| Crystal | Space group | System | Functional | Remark | Result |
|---|---|---|---|---|---|
| bare Mo(110) surface | - | Br atom (bonded to 3 Mo of the surface; one of 3 alike) of reacted SiBr4 (split into BrSi (on Mo) and 3 × Br (on Mo)), coverage 0.89 × 10¹⁴ cm⁻² | PBEsol ΔSCF on r2SCAN+rVV10 geometries | its lab check passed, but had no case like this; other products may be lower | binding energy of the Br 3d5/2 photoemission line (zero at the Fermi level, calibrated using one measured line) 69.71 eV |
| gas-phase insertion WH2Cp2 + GeH2 → WH(GeH3)Cp2 | - | - | PBE0-D3(BJ)//ωB97X-D3(BJ) | the same calculation in ωB97M-V missed its lab check on activation energies | enthalpy of activation at 298 K (singlet pathway, from separated reactants) -57.3 kJ/mol |
| pristine Ir(111) | - | band of the symmetric Mo-F stretch of F bonded to Ir and Mo (mixed with the Ir-Mo stretch of Mo bonded to five F and Ir; skeletal bend at Mo bonded to five F and Ir; the lower in wavenumber of 2 such; one mode per cell) at the reacting site after the step MoF6 → MoF5* + F*, slab model with a cell area of 1.0 nm² | DFT (PBEsol) | the product may have lower forms | d$_{avg}$ of the bonds involved in the stretching mode 2.131 angstrom |
| HZO (HfZrO$_{4}$) | P$\bar{1}$, #2 | Rh on the Zr site (RhZr), ordered phase of the alloy | hybrid DFT (HSE06) | - | zero-phonon line energy E$_{ZPL}$ for capture of an electron by the defect with charge 0 3.66 eV; relaxation energy for electron capture in charge state 0 0.88 eV; average phonon energy for electron capture in charge state 0 68 meV; lower bound on the Huang–Rhys factor S for electron capture in charge state 0 12.8; classical ΔE$_{b}$ for nonradiative electron capture at charge 0 2.21 eV; luminescence peak if a centre of charge 0 captures an electron radiatively 2.78 eV |
| tetragonal strontium titanium oxide | I4/mcm, #140 | Pd on the Ti site (PdTi), charge -2, spin 1, about Ci symmetry, nucleus: Pd with 6 O at 2.12 Å, part of the defect and with the most spin | r2SCAN on HSE06 geometries | some of the distortion may be the host's own | site spin magnetisation (Voronoi-cell integration) 1.309 electrons |
| CoF$_{2}$(110) surface | - | reaction Co* + 2 F* → Co vacancy + CoF2(g) at a top Co atom (originally bonded to 5 F), in-plane supercell area: 1.25 nm2 | r2SCAN+rVV10 | not checked against measurements | ΔE$_{des}$ of the etch product 4.46 eV |
| m-hafnium dioxide | - | Zr–W defect pair (ZrHf–WHf), charge +2, atom: Zr with 7 O at 2.04 to 2.28 Å, part of the defect | HSE06 ΔSCF on r2SCAN geometries | such values missed their lab check, which had only other elements | Zr 3d binding energy minus that of zirconium substituting for hafnium in charge state 0 0.50 eV |
| amorphous Ta$_{2}$O$_{5}$ surface at a coverage of 4.7 OH per nm² | - | C atom (in C8H20N2OTa; bonded to 3 H and C; C-C 1.53 Å; one of 4 alike) of the adsorbed product of the step O-Ta(NtBu)(NEt2)2* + H2O → O-Ta(NtBu)(NEt2)(OH)* + HNEt2 (earlier: Ta(NtBu)(NEt2)3 binds at O-H and loses NEt2 as HNEt2), coverage 0.79 × 10¹⁴ cm⁻² | PBEsol ΔSCF on r2SCAN+rVV10 geometries | not checked against measurements; one small patch, and a learned potential made the glass; the surface is metastable, as it has a lower form; the product may have lower forms | core-level C 1s binding-energy shift (relative to C bonded to 3 H and C in gaseous Ta(NtBu)(NEt2)3, C-C 1.53 Å) -0.85 eV |